Calculations on the reaction O-[C5H15N2Si]* + MoO2Cl2 → O-MoOCl2(O[C5H15N2Si])* at a full inhibitor layer of tris(dimethylamino)(methyl)silane (bound by SiMe(NMe2)3 + H* → SiC5H15N2* + C2H7N; 1.4 per nm²), less one molecule per cell, on a-SiO2 with an OH site density of 4.1 sites/nm² (in-plane cell area 1.45 nm²) with r2SCAN+rVV10 (remark: not checked against measurements; one patch of a glass that a learned potential made; the slab has a lower form) yield an energy of the transition state with respect to the separated reactants of 1.23 eV, an activation energy from the adsorbed state of 2.15 eV and an energy of the adsorbed products relative to the separated reactants of -0.24 eV.